{"formula": "tetragonal Cu4Zn5", "sg": "I4/mmm, No. 139", "xc": "DFT-PBEsol", "formation energy [eV per atom]": -0.09}
{"formula": "SnWMoSe5S", "sg": "Cm", "xc": "r2SCAN+D3(BJ)", "formation energy [eV per atom]": -0.45}
{"formula": "monoclinic Mg4Au6InHg", "sg": "P2/m, No. 10", "xc": "r2SCAN+SOC", "remark": "doubtful: it includes the strain energy of another functional's geometry", "formation energy [eV per atom]": -0.44}
{"formula": "monoclinic HgZn2SeTe2", "sg": "Pm, No. 6", "xc": "PET-OMAD-S (machine-learned potential)", "formation energy [eV per atom]": -0.35}
{"formula": "Zr3Pd2Pt2As4", "sg": "Fmm2", "xc": "DFT-PBEsol", "formation energy [eV per atom]": -0.77}
{"formula": "monoclinic Ru4NiGe5", "sg": "C2/m, No. 12", "xc": "r2SCAN+rVV10", "remark": "doubtful: it includes the strain energy of another functional's geometry", "formation energy [eV per atom]": -0.13}
{"formula": "tetragonal Ti5NbCo4", "sg": "P4/mmm, No. 123", "xc": "DFT-PBEsol", "formation energy [eV per atom]": -0.32}
{"formula": "Co5Pt6Cu", "sg": "Cmmm", "xc": "DFT-PBEsol", "formation energy [eV per atom]": -0.07}